First-principles data

Q: What does RPBE at r²SCAN's lattice give for the $\mathrm{N_{Al}}$ defect in wurtzite aluminum nitride (Cs geometry, charge q = 0)?
A: The average distance between the defect N atom and 3 neighboring N atoms is 1.559 Å.